Computed values

| crystal | symmetry | system | functional | result |
|---|---|---|---|---|
| orthorhombic CoFe7 | #71 | +1% biaxial strain parallel to (001), zero out-of-plane strain | MEAM (force field) | energy relative to the unstrained structure 3.111 meV/atom; average in-plane stress (tensile positive) 4.154 GPa |
| hexagonal Al3Cu3Ru2 | #187 | - | MACE-MPA-0 (machine-learned potential) | mean atomic volume 14.6 Å^3/atom |